LAK on r²SCAN geometries gives an O atom (bonded to 1 In, 2 Ga and 1 Zn; 3.62 Å from the defect) at interstitial H (charge -1; as a hydroxyl; nearest metals Ga at 2.5 Å, Ga at 2.5 Å, Ga at 2.8 Å, In at 2.8 Å and In at 3.0 Å) in a-In–Ga–Zn–O with cation ratio In:Ga:Zn = 1:2:1 (remark: such values missed their lab check; a learned potential made the glass; it may ionize in a larger cell; metals trap two of the electrons, and in HSE06 such forms are almost never as stable as charge +1; includes a lasting rearrangement of the glass) a ¹⁷O quadrupole coupling C_Q (eQV_zz/h) of 1.38 MHz.